DFT-r2SCAN run on Hf3 Ir2 Zn1 (P4/mmm) finished: reflectivity for light of wavelength 450 nm = 43 %, reflectivity for light of wavelength 550 nm = 53 %, reflectivity for light of wavelength 633 nm = 57 %, reflectivity for light of wavelength 650 nm = 59 %
DFT-r2SCAN run on Pd1 Sc1 Zn3 (Pm-3m) finished: reflectivity for light of wavelength 450 nm = 40 %, reflectivity for light of wavelength 550 nm = 51 %, reflectivity for light of wavelength 633 nm = 66 %, reflectivity for light of wavelength 650 nm = 68 %
DFT-r2SCAN run on Ir4 La1 Zn1 (P-6m2) finished: reflectivity for light of wavelength 450 nm = 52 %, reflectivity for light of wavelength 550 nm = 58 %, reflectivity for light of wavelength 633 nm = 62 %, reflectivity for light of wavelength 650 nm = 63 %
DFT-r2SCAN run on Rh3 V2 Zn1 (P4/mmm) finished: reflectivity for light of wavelength 450 nm = 61 %, reflectivity for light of wavelength 550 nm = 62 %, reflectivity for light of wavelength 633 nm = 64 %, reflectivity for light of wavelength 650 nm = 64 %
DFT-r2SCAN run on Ca1 La2 Pt1 Sr1 (P4/mmm) finished: reflectivity for light of wavelength 450 nm = 45 %, reflectivity for light of wavelength 550 nm = 54 %, reflectivity for light of wavelength 633 nm = 60 %, reflectivity for light of wavelength 650 nm = 61 %
DFT-r2SCAN run on C2 Nb4 P1 Sb1 (P-6m2) finished: reflectivity for light of wavelength 450 nm = 52 %, reflectivity for light of wavelength 550 nm = 58 %, reflectivity for light of wavelength 633 nm = 54 %, reflectivity for light of wavelength 650 nm = 54 %
DFT-r2SCAN run on Ca4 Mg1 Zn3 (R-3m) finished: reflectivity for light of wavelength 450 nm = 58 %, reflectivity for light of wavelength 550 nm = 57 %, reflectivity for light of wavelength 633 nm = 52 %, reflectivity for light of wavelength 650 nm = 52 %
DFT-r2SCAN run on Al1 In5 Rh6 (Cmmm) finished: reflectivity for light of wavelength 450 nm = 42 %, reflectivity for light of wavelength 550 nm = 49 %, reflectivity for light of wavelength 633 nm = 50 %, reflectivity for light of wavelength 650 nm = 49 %
DFT-r2SCAN run on Cu3 Sc2 (Cmce) finished: reflectivity for light of wavelength 450 nm = 43 %, reflectivity for light of wavelength 550 nm = 53 %, reflectivity for light of wavelength 633 nm = 63 %, reflectivity for light of wavelength 650 nm = 64 %
DFT-r2SCAN run on Au2 Ca1 Sn1 (Fm-3m) finished: reflectivity for light of wavelength 450 nm = 71 %, reflectivity for light of wavelength 550 nm = 71 %, reflectivity for light of wavelength 633 nm = 83 %, reflectivity for light of wavelength 650 nm = 84 %
DFT-r2SCAN run on Hf2 Pd1 Zr1 (P4/mmm) finished: reflectivity for light of wavelength 450 nm = 55 %, reflectivity for light of wavelength 550 nm = 63 %, reflectivity for light of wavelength 633 nm = 67 %, reflectivity for light of wavelength 650 nm = 67 %
DFT-r2SCAN run on La1 Sn2 Sr1 (P4/mmm) finished: reflectivity for light of wavelength 450 nm = 53 %, reflectivity for light of wavelength 550 nm = 52 %, reflectivity for light of wavelength 633 nm = 54 %, reflectivity for light of wavelength 650 nm = 54 %
DFT-r2SCAN run on C2 Ni1 Pr1 (Amm2) finished: reflectivity for light of wavelength 450 nm = 37 %, reflectivity for light of wavelength 550 nm = 36 %, reflectivity for light of wavelength 633 nm = 39 %, reflectivity for light of wavelength 650 nm = 40 %
DFT-r2SCAN run on Au1 Pd1 Zn1 (Cm) finished: reflectivity for light of wavelength 450 nm = 52 %, reflectivity for light of wavelength 550 nm = 58 %, reflectivity for light of wavelength 633 nm = 62 %, reflectivity for light of wavelength 650 nm = 62 %
DFT-r2SCAN run on Ag3 Ga5 Sr2 (P-4m2) finished: reflectivity for light of wavelength 450 nm = 57 %, reflectivity for light of wavelength 550 nm = 61 %, reflectivity for light of wavelength 633 nm = 62 %, reflectivity for light of wavelength 650 nm = 63 %
DFT-r2SCAN run on AgZn3Al3 (P63/m) finished: reflectivity for light of wavelength 450 nm = 87 %, reflectivity for light of wavelength 550 nm = 87 %, reflectivity for light of wavelength 633 nm = 87 %, reflectivity for light of wavelength 650 nm = 87 %
DFT-r2SCAN run on Ba2 In4 Ir1 Rh1 (Amm2) finished: reflectivity for light of wavelength 450 nm = 44 %, reflectivity for light of wavelength 550 nm = 49 %, reflectivity for light of wavelength 633 nm = 54 %, reflectivity for light of wavelength 650 nm = 56 %
DFT-r2SCAN run on Au8 Bi3 La1 (R3m) finished: reflectivity for light of wavelength 450 nm = 59 %, reflectivity for light of wavelength 550 nm = 61 %, reflectivity for light of wavelength 633 nm = 61 %, reflectivity for light of wavelength 650 nm = 61 %
DFT-r2SCAN run on C1 Hf2 Ni2 Rh4 (I4/mmm) finished: reflectivity for light of wavelength 450 nm = 53 %, reflectivity for light of wavelength 550 nm = 55 %, reflectivity for light of wavelength 633 nm = 56 %, reflectivity for light of wavelength 650 nm = 56 %
DFT-r2SCAN run on Ag1 Mg1 Pd1 (Cm) finished: reflectivity for light of wavelength 450 nm = 53 %, reflectivity for light of wavelength 550 nm = 61 %, reflectivity for light of wavelength 633 nm = 68 %, reflectivity for light of wavelength 650 nm = 70 %
DFT-r2SCAN run on Mg6AgZn (I4/mmm) finished: reflectivity for light of wavelength 450 nm = 89 %, reflectivity for light of wavelength 550 nm = 88 %, reflectivity for light of wavelength 633 nm = 86 %, reflectivity for light of wavelength 650 nm = 86 %
DFT-r2SCAN run on Al4 Au1 Cu3 Y2 (P-4m2) finished: reflectivity for light of wavelength 450 nm = 43 %, reflectivity for light of wavelength 550 nm = 43 %, reflectivity for light of wavelength 633 nm = 65 %, reflectivity for light of wavelength 650 nm = 68 %
DFT-r2SCAN run on Fe3 Sn1 Ta2 (P6₃/mmc) finished: reflectivity for light of wavelength 450 nm = 51 %, reflectivity for light of wavelength 550 nm = 55 %, reflectivity for light of wavelength 633 nm = 53 %, reflectivity for light of wavelength 650 nm = 54 %
DFT-r2SCAN run on In2 Mg1 Pd1 (Cmcm) finished: reflectivity for light of wavelength 450 nm = 67 %, reflectivity for light of wavelength 550 nm = 65 %, reflectivity for light of wavelength 633 nm = 64 %, reflectivity for light of wavelength 650 nm = 64 %
DFT-r2SCAN run on Ag2 La3 Zn3 (Cmcm) finished: reflectivity for light of wavelength 450 nm = 56 %, reflectivity for light of wavelength 550 nm = 62 %, reflectivity for light of wavelength 633 nm = 66 %, reflectivity for light of wavelength 650 nm = 66 %
DFT-r2SCAN run on Ir1 P1 Y1 (P2₁3) finished: reflectivity for light of wavelength 450 nm = 52 %, reflectivity for light of wavelength 550 nm = 49 %, reflectivity for light of wavelength 633 nm = 49 %, reflectivity for light of wavelength 650 nm = 49 %
DFT-r2SCAN run on Au1 Ga2 La8 (C2/m) finished: reflectivity for light of wavelength 450 nm = 65 %, reflectivity for light of wavelength 550 nm = 65 %, reflectivity for light of wavelength 633 nm = 65 %, reflectivity for light of wavelength 650 nm = 65 %
DFT-r2SCAN run on Ca2 Ga4 Pt5 (Fmmm) finished: reflectivity for light of wavelength 450 nm = 51 %, reflectivity for light of wavelength 550 nm = 58 %, reflectivity for light of wavelength 633 nm = 61 %, reflectivity for light of wavelength 650 nm = 62 %
DFT-r2SCAN run on LaPd2SbAs (P4/nmm) finished: reflectivity for light of wavelength 450 nm = 45 %, reflectivity for light of wavelength 550 nm = 47 %, reflectivity for light of wavelength 633 nm = 44 %, reflectivity for light of wavelength 650 nm = 43 %
DFT-r2SCAN run on Sr2HfPd3Sb4 (P-4m2) finished: reflectivity for light of wavelength 450 nm = 38 %, reflectivity for light of wavelength 550 nm = 38 %, reflectivity for light of wavelength 633 nm = 42 %, reflectivity for light of wavelength 650 nm = 43 %
r²SCAN+rVV10 run on SnTe5 (C2/m) finished: reflectivity for light of wavelength 450 nm = 64 %, reflectivity for light of wavelength 550 nm = 54 %, reflectivity for light of wavelength 633 nm = 55 %, reflectivity for light of wavelength 650 nm = 55 %
DFT-r2SCAN run on Pd1 Pt6 Ta2 (C2/m) finished: reflectivity for light of wavelength 450 nm = 55 %, reflectivity for light of wavelength 550 nm = 57 %, reflectivity for light of wavelength 633 nm = 60 %, reflectivity for light of wavelength 650 nm = 60 %